Calculated properties

formula & space group & theory & ρ [g/cm³] & energy above the convex hull of competing phases [meV/atom] & energy of cohesion [eV/atom] & observed \\
\hline
TlBiTe2 & R-3m & r2SCAN+rVV10 & 8.00 & -36 & 2.82 & density 8.06 g/cm³ \\